formula & symmetry & system & theory & remark & result \\
\hline
ordered PbSe$_{0.5}$Te$_{0.5}$ & P4/nmm & neutral Pb$_{Se}$, 32-atom cell & DFT (LDA) & doubtful & cell spin magnetic moment 0.042 μ_B; maximum local spin moment 0.019 μ_B \\
(110) lead diselenide surface & Pa$\bar{3}$ & 7.6 Å film & DFT (r2SCAN) & - & work function Φ 4.8 eV \\
POF & P21 & neutral F vacancy, 36-atom cell & rVV10 & - & cell spin magnetic moment 1 μ_B; maximum local spin moment 0.207 μ_B \\
Er$_2$Mg & I4/mmm & - & MACE-MPA-0 (machine-learned potential) & - & formation energy from the elements 0.0 eV per atom \\
ordered Sc$_{0.2}$In$_{0.4}$Al$_{0.2}$Ga$_{0.2}$N & Cm & - & r²SCAN+SOC & - & enthalpy of mixing ΔH$_{mix}$ from the Cm end members ScIn$_2$Ga$_2$N$_5$ and ScIn$_2$Al$_2$N$_5$ 0.286 meV per atom \\
ordered Ga$_{0.75}$Al$_{0.25}$P$_{0.5}$As$_{0.5}$ & Pm & - & hybrid DFT (HSE06) & - & calculated maximum gap around the Fermi energy 2.096 eV; calculated HOMO-LUMO energy gap ΔE$_{HL}$ 2.096 eV \\
IrCs$_2$OCl$_5$ & Cmcm & neutral Cl$_{i}$, 36-atom cell, from the pure elements & DFT (r2SCAN) & doubtful: it includes the strain energy of another functional's geometry & formation energy 0.4 eV \\
Cu$_2$Ti$_4$O & Fd$\bar{3}$m & Mn$_{Cu}$, 1 in 8 & optPBE-vdW & - & D(E) averaged from about 0.4 eV below to about 0.4 eV above E$_F$ 0.912 states/eV per atom; near-E$_F$ spin polarization -2.85 %; cell spin magnetic moment 1.789 μ_B; maximum local spin moment 0.178 μ_B \\